reduced-density amorphous InGaZnO$_4$ (ρ = 4.75 g cm⁻³), Zn atom (bonded to 4 O; 3.42 Å from the defect) at an O vacancy (charge 0; the missing O was bonded to 3 In and 1 Ga; nearest metals In at 1.6 Å, In at 2.2 Å, In at 2.5 Å, Ga at 2.6 Å and Zn at 3.4 Å) by r²SCAN (remark: such values missed their lab check; a learned potential made the glass; the sign means little, as η is near 1) => quadrupole coupling C_Q of ⁶⁷Zn 14.8 MHz, field-gradient asymmetry η 0.99